Simulation summary

corundum-type In2O3 (space group R-3c), (0001) surface, 9.7 Å film by PET-MAD-S 1.6 (machine-learned potential) => surface energy 1.4 J m⁻²
TiCu2Al(110) slab (space group No. 99), slab thickness = 10.3 Å by PET-OMAD-S (machine-learned potential) => surface energy 1.7 J m⁻²
VCoNiSi3(11-20) slab (space group No. 160), slab thickness = 5.7 Å by DFT (PBEsol) => surface energy 2.3 J m⁻²
TiNbRu2(110) slab (space group No. 225), slab thickness = 4.4 Å by DFT (PBEsol) => surface energy 2.3 J m⁻²